Computed values

Crystal & Symmetry & System & Method & Calculated energy band gap [eV] & measured \\
\hline
PdGeS$_3$ & C2/m, #12 & - & HSE & 2.22 & - \\
GaKSe$_2$ & C2/c, #15 & +0.8% biaxial strain in the (001) plane & HSE & 3.43 & - \\
Ga$_5$BSb$_6$ & Pmm2, #25 & - & HLE17 & 0.00 & - \\
Ge$_2$ZnS$_2$Te & P3m1, #156 & - & HSE & 0.00 & - \\
PtTi$_2$ZrO & I4/mcm, #140 & - & GGA-PBEsol & 0.00 & - \\
KAgZrF6 & P312 & at 5 GPa & GGA-PBEsol & 3.13 & - \\
NiW & P4/mmm, #123 & on the lattice of WIr & LDA & 0.00 & - \\
LiKSTe4 & I-4 & - & MS-B86bl & 0.50 & - \\
AlZnIrTi & F$\bar{4}$3m, #216 & -1% uniaxial strain along [111] & rSCAN & 0.38 & - \\
hexagonal Gd2O3 & P-3m1 & -2.4% biaxial strain in the (10-10) plane & HSE & 5.29 & unstrained Gd2O3 (cubic, Ia-3): band gap 5.4 eV \\
Se$_2$F & C2/m, #12 & - & M06-SX & 0.00 & - \\
NiScAs & F$\bar{4}$3m, #216 & -1% biaxial strain in the (001) plane & HSE & 0.69 & - \\
PbCs$_2$BrI$_3$ & Immm, #71 & +0.8% biaxial strain in the (001) plane & MGGAC & 2.57 & - \\
Zn$_3$CuAgLa & P$\bar{6}$m2, #187 & - & LAK & 0.00 & - \\
Sn$_2$Cu & Fm$\bar{3}$m, #225 & - & HISS & 0.00 & - \\
PbCdSSe & P3m1, #156 & on the lattice of CdHgSSe & HISS & 1.19 & - \\